Calculated properties

| Formula | Space group | Theory | Result |
|---|---|---|---|
| CaMg3Pd4 | P4/mmm, no. 123 | DFT-r2SCAN | interband part of Im ε(ω) at a photon energy of 0.5 eV 142; interband part of Im ε(ω) at a photon energy of 0.75 eV 52; interband part of Im ε(ω) at a photon energy of 1 eV 19; interband part of Im ε(ω) at a photon energy of 1.25 eV 9.8; interband part of Im ε(ω) at a photon energy of 1.5 eV 6.6; interband part of Im ε(ω) at a photon energy of 2 eV 9.3 |
| LiTl2CeBr6 | P21/c, no. 14 | r2SCAN+U | Br 4p electron count per atom (filled states) 5.4; band center ε_4p − E_VBM of occupied Br states -2.30 eV |